Simulation summary

[r²SCAN] In5NP2Sb2 [Cm]: DOS within ~0.4 eV of E_F = 0.102 states/eV per atom
[GGA-PBEsol] La2Pt4ZnGa3 [P-4m2]: DOS within ~0.4 eV of E_F = 0.621 states/eV per atom
[HSE] Ba2Pt3Zn6 [P31m], neutral Zn interstitial, 33-atom cell: DOS within ~0.4 eV of E_F = 0.324 states/eV per atom
[WC] Cu2ZnGeS2Te2 [Fmm2]: DOS within ~0.4 eV of E_F = 0.153 states/eV per atom
[N12] AuCu3 [P6_3/mmc]: DOS within ~0.4 eV of E_F = 0.305 states/eV per atom
[WC] Zr3NbC2N2 [R-3m], niobium-site tungsten (W_Nb), 1 of 4 replaced: DOS within ~0.4 eV of E_F = 0.309 states/eV per atom
[HISS] CeRu2P2 [I4/mmm], phosphorus-site selenium (Se_P), 1 of 10 replaced: DOS within ~0.4 eV of E_F = 0.328 states/eV per atom
[TM] Hf8Zr2C7N [Cc], dopants far apart: DOS within ~0.4 eV of E_F = 0.298 states/eV per atom
[GGA-PBEsol] ScHfRhCo [F-43m], rhodium-site gold (Au_Rh), 1 of 8 replaced: DOS within ~0.4 eV of E_F = 0.736 states/eV per atom, spin polarization around the Fermi energy = 2.11 %, total magnetic moment per cell = 4.3 μB, largest atomic spin magnetic moment = 0.647 μB
[r²SCAN] Ca8Pt5Au [I-4]: DOS within ~0.4 eV of E_F = 0.383 states/eV per atom
[GGA-PBEsol] Cu2GeTe3 [Cm], copper-site magnesium (Mg_Cu), 1 of 10 replaced: DOS within ~0.4 eV of E_F = 0.237 states/eV per atom
[GGA-PBEsol] WAl3 [C2/m]: DOS within ~0.4 eV of E_F = 0.180 states/eV per atom
[GGA-PBEsol] La2Sn5 [P2/m], neutral nitrogen at an interstitial site (N_i), simulation box of 28 atoms: DOS within ~0.4 eV of E_F = 0.511 states/eV per atom
[OFR2] Cu3Au-type TiIr3: DOS within ~0.4 eV of E_F = 0.733 states/eV per atom
[optPBE-vdW] BaPtP2 [P2/m], neutral platinum-on-phosphorus antisite defect (Pt_P), simulation box of 32 atoms: DOS within ~0.4 eV of E_F = 0.211 states/eV per atom
[r²SCAN] Y2TiIrSi2 [P-4m2]: DOS within ~0.4 eV of E_F = 0.557 states/eV per atom, spin polarization around the Fermi energy = 13.29 %, largest atomic spin magnetic moment = 0.365 μB
[HSE] Hf3NiO [Cmcm]: DOS within ~0.4 eV of E_F = 0.462 states/eV per atom
[HISS] Mo4C3Si [Pmm2], silicon-site indium (In_Si), 1 of 4 replaced: DOS within ~0.4 eV of E_F = 0.247 states/eV per atom
[MS-PBEl] Zr15C10N2O3 [Cm], closely spaced dopants: DOS within ~0.4 eV of E_F = 0.284 states/eV per atom
[HSEsol] NbIr [Pmma], niobium-site tantalum (Ta_Nb) (site 1 of 2), 1 of 12 replaced: DOS within ~0.4 eV of E_F = 0.661 states/eV per atom
[GGA-PBEsol] L21 FeCo2Ge, iron-site nickel (Ni_Fe), 25% Ni doping: DOS within ~0.4 eV of E_F = 0.858 states/eV per atom, spin polarization around the Fermi energy = -47.32 %, total magnetic moment per cell = 17.74 μB, largest atomic spin magnetic moment = 2.782 μB
[AM05] SrCa2Zn2 [P4/mbm], Mg substituting for Zn, 1 in 12: DOS within ~0.4 eV of E_F = 0.796 states/eV per atom
[r²SCAN+rVV10] La2Ni4GeSi3 [P-4m2], neutral vacancy on the silicon sublattice (V_Si) (4-fold site), simulation box of 30 atoms: DOS within ~0.4 eV of E_F = 0.658 states/eV per atom
[HISS] MgLa7 [Fm-3m]: DOS within ~0.4 eV of E_F = 0.995 states/eV per atom